First-principles data

Calculations on a surface Ru atom (bonded to 9 Ru, and to N of the adsorbate; 0.1 Å above the adsorbate-free surface's top heavy atom; one of 3 alike) beside intact adsorbed Ta(NtBu)(NEt2)3 on clean (0001) surface of ruthenium (0.63 nm⁻² coverage) with r2SCAN ΔSCF on r2SCAN+rVV10 geometries (remark: its lab check passed, but had no case like this) yield a Ru 3d5/2 core-level binding energy (CLBE, Fermi-level reference, aligned to one measured peak) of 279.80 eV, a Ru 3d5/2 relative binding energy (substrate line set to zero) of -0.20 eV, an initial-state term of ΔE_B(Ru 3d5/2) relative to the substrate line of -0.13 eV and a final-state component of the Ru 3d5/2 CLS (referenced to the substrate line) of -0.07 eV.